AuGaSe2 in I-42m, (101)-oriented surface, 5.1 Å thick layer; HSE; valence band maximum below the vacuum level: 6.41 eV
MgRhPdZn in F-43m, (110)-oriented surface, 6.4 Å thick layer; HSE; calculated VBM–CBM gap: 0.00 eV
MgSn3O4 in C2/m, sheet, 2 layers; HSE06+D3; calculated direct gap Eg,dir: 2.307 eV
Ta2Mo2C3 in P-1, neutral Ta vacancy, 28-atom supercell, referenced to the pure elements; r²SCAN; defect formation enthalpy ΔHf: 3.41 eV
Hg2ZnO3 in Cmc21, neutral Zn vacancy, supercell of 36 atoms; r2SCAN0 (remark: doubtful); net spin magnetization integrated over the cell: 2 μB
Ba2PdAu3Ga4 in P-4m2, neutral Ga vacancy (site 1 of 3), supercell of 30 atoms; GGA-PBEsol; density of electronic states g(E) within roughly 0.4 eV on either side of the Fermi level: 0.558 states/eV per atom
CaLaAl2Si2 in P-3m1, Hf-for-Ca substitution, site fraction 1/4; r2SCAN+D3(BJ); substitutional energy: 0.73 eV
Po in R-3m; GGA-PBEsol; density of electronic states g(E) within roughly 0.2 eV on either side of the Fermi level: 0.571 states/eV per atom; avg. Fermi velocity vF: 15.85 10⁵ m/s